Simulation summary

- non-crystalline InGaZnO₄ formed by cooling at 270 kelvin per picosecond, O atom (bonded to 2 In and 2 Zn; 3.70 Å from the defect) at an O vacancy (charge 0; the missing O was bonded to 1 In, 1 Ga and 1 Zn; nearest metals Ga at 1.6 Å, In at 2.4 Å, Zn at 2.5 Å, Zn at 2.8 Å and In at 3.0 Å): r2SCAN (remark: such values missed their lab check; a learned potential made the glass; it may ionize in a larger cell) ¹⁷O NMR quadrupolar coupling parameter C_Q 2.49 MHz, quadrupole asymmetry parameter η 0.43